Computed values

crystal & system & functional & remark & result \\
\hline
Si-terminated C49-TiSi$_{2}$(021) with Ta in place of one Si atom 5.1 Å below the surface & lattice parameters a < c < b & rev-vdW-DF2 & this method missed its lab check on pure metals; the real surface would probably be partly covered by its own adatoms & substitutional energy of Ta at the Si site (μ_Ta and μ_Si from the pure solids) 2.25 eV \\
Sc_Ni defect 1.7 Å beneath the Ni/Si-terminated (111) surface of NiSi & scandium atom shifts off its nominal site on relaxing, crystal axes b < a < c & r2SCAN+rVV10 on rescaled rev-vdW-DF2 geometries & the same calculation in rev-vdW-DF2 missed its lab check on pure metals; a host atom moved far off its site; metastable, as a structure with a displaced host atom lies lower & incorporation energy of Sc in place of Ni with respect to crystalline Sc and ferromagnetic crystalline Ni 0.49 eV \\
Ag_Ti defect 3.1 Å beneath the Si/Ti-terminated (210) surface of TiSi & lattice parameters b < c < a & r2SCAN+rVV10 on rescaled rev-vdW-DF2 geometries & the same calculation in rev-vdW-DF2 missed its lab check on pure metals & substitutional energy of Ag at the Ti site (μ_Ag and μ_Ti from the pure solids) 3.27 eV; impurity segregation energy, E(this site) − E(same site type 5.1 Å deep) -0.28 eV \\
I substituting for one Si atom in the top layer of Si/Ti-terminated Ti$_{5}$Si$_{3}$(0001) & iodine relaxes away from the ideal site & rev-vdW-DF2 & this method missed its lab check on pure metals & substitutional formation energy E$_{f}$ (μ_I from gaseous HI minus 1/2 H$_{2}$, μ_Si from bulk solid Si) -1.21 eV \\